Task: estimate the rev-vdW-DF2 result for the band of the O-H stretch of OH bonded to Si (3 modes per cell) at the reacting site before the step O-H* + HfCl4 → O-HfCl3* + HCl on Si(100)-(2×1):H,OH (one of each per dimer, OH at the same end of every dimer in a row) (computational cell 1.2 nm² in area).
Answer: harmonic wavenumber (intensity-weighted mean) 3650 cm-1

Task: estimate the r²SCAN+rVV10 result for the band of the O-H stretch of OH bonded to Si (3 modes per cell) at the reacting site before the step O-H* + Hf(OMe)4 → O-Hf(OMe)3* + MeOH on α-cristobalite SiO2(101) surface with 4.9 single silanol groups per nm² (computational cell 1.6 nm² in area) (remark: such values missed their lab check in r2SCAN+rVV10).
Answer: harmonic wavenumber (intensity-weighted mean) 3773 cm-1, anharmonic wavenumber (Morse estimate) 3582 cm-1 and harmonic wavenumber with D in place of H 2747 cm-1

Task: estimate the rev-vdW-DF2 result for the band of the Si-N stretch of NH2 bonded to Hf and Si (mixed with the motion of the slab's own bonds; 4 modes per cell) at the reacting site after the step N-HfCl3* + NH3 → N-HfCl2(NH2)* + HCl (earlier: HfCl4 binds at N-H and loses Cl as HCl) on β-Si3N4(0001) with 6.0 NH2/nm² and 6.0 NH/nm² (computational cell 1.5 nm² in area) (remark: such values missed their lab check in r2SCAN+rVV10; the product may have lower forms; less sure, as it couples to atoms that were held).
Answer: harmonic wavenumber (intensity-weighted mean) 776 cm-1

Task: estimate the DFT-r2SCAN result for the Si–In complex (Si_Hf–In_Hf) in baddeleyite-type hafnia (charge -1, C1 symmetry, local vibrational mode: the highest of 2, mainly a stretch of O-Si) (remark: its lab check passed, but had no case like this).
Answer: harmonic wavenumber 964 cm-1, harmonic wavenumber (³⁰Si in place of ²⁸Si at the defect's Si) 959 cm-1 and harmonic wavenumber (¹⁸O in place of ¹⁶O at an O 1.63 Å from the defect's Si) 924 cm-1

Q: What does PBEsol at r²SCAN's lattice give for the H–N complex (H_i–N_O) in sapphire (aluminum oxide) (charge 0, C1 symmetry, local vibrational mode: the highest of 3, mainly a stretch of N-H)?
A: The harmonic wavenumber is 3220 cm-1.

Q: What does rev-vdW-DF2 give for the band of the bend of OH bonded to two Zn (the 2nd highest in wavenumber of 3 such; one mode per cell) on amorphous InGaZnO4 with 6.9 OH per nm² (1.2 nm² cell) (remark: such values missed their lab check in r2SCAN+rVV10; one small patch, and a learned potential made the glass)?
A: The harmonic wavenumber is 713 cm-1.